Calculated properties

Calculations on neutral B in an interstitial position in Y3GeTe2 [P-3m1] (24-atom cell, μi = μi(pure element)) with GGA-PBEsol yield a defect formation energy of 2.62 eV. Calculations on a neutral S-on-Te antisite in PtSTe [C2/m] (36-atom cell, from the pure elements) with r²SCAN (remark: doubtful: it includes the strain energy of another functional's geometry) yield a defect formation energy of 0.01 eV. Calculations on a neutral In antisite on the P site (next to 3 B) in InB4P5 [Cm] (30-atom cell, μi = μi(pure element)) with r²SCAN yield a defect formation energy of 3.35 eV. Calculations on a neutral O vacancy in BeO [Pm-3n] (O-rich limit, 48-atom supercell) with HSE yield a defect formation energy of 7.17 eV. Calculations on a neutral Pd antisite on the Bi site in Pd9AgBi2 [P4/mmm] (24-atom cell, μi = μi(pure element)) with BLYP (remark: doubtful: it includes the strain energy of another functional's geometry) yield a defect formation energy of -0.03 eV. With GGA-PBEsol, we obtain for a neutral Ti antisite on the W site in Ti2W [I4/mmm] (Ti-rich limit, 27-atom supercell) a defect formation energy of 0.01 eV. With r²SCAN, we obtain for a neutral Mg antisite on the Sn site in Mg2YSnN [P4/mmm] (30-atom cell, μi = μi(pure element)) a defect formation energy of 2.38 eV. With WC, we obtain for a neutral La antisite on the Sr site (site 1 of 2) in Sr2LaInTe4 [P2/m] (32-atom cell, μi = μi(pure element)) (remark: doubtful: it includes the strain energy of another functional's geometry) a defect formation energy of 0.33 eV. Calculations on a neutral O vacancy (site 2 of 4) in NaCu2H2Se2O10 [C2/m] (34-atom cell, μi = μi(pure element)) with r²SCAN yield a defect formation energy of 0.02 eV. With r²SCAN, we obtain for a neutral Ca vacancy (site 2 of 2) in BaCa4Te5 [C2/m] (30-atom cell, μi = μi(pure element)) (remark: doubtful) a defect formation energy of 6.01 eV. With GGA-PBEsol, we obtain for a neutral Nb antisite on the Sc site in Sc2AlNbO7 [Cm] (33-atom cell, μi = μi(pure element)) a defect formation energy of 4.56 eV. Calculations on a neutral Mg vacancy (site 2 of 3) in CaMg5Sc4 [P4/mmm] (40-atom cell, from the pure elements) with HSE (remark: doubtful: it includes the strain energy of another functional's geometry) yield a defect formation energy of 1.56 eV. With GGA-PBEsol, we obtain for a neutral Al vacancy (site 1 of 5) in Mo2CoAl9 [P1] (36-atom cell, μi = μi(pure element)) a defect formation energy of 1.39 eV. With MACE-MPA-0 (machine-learned potential), we obtain for a neutral Hg vacancy (site 1 of 3) in Cd4Hg3ZnS8 [Pm] (32-atom cell, μi = μi(pure element)) a defect formation energy of 1.65 eV. Calculations on a neutral Sn antisite on the Se site (site 2 of 4) in Pb4SnSe4Te [Cm] (30-atom cell, μi = μi(pure element)) with r²SCAN yield a defect formation energy of 3.00 eV. Calculations on a neutral native Ni interstitial in RhNi3Se8 [P-3m1] (36-atom cell, μi = μi(pure element)) with r2SCAN+D3(BJ) yield a defect formation energy of -0.17 eV.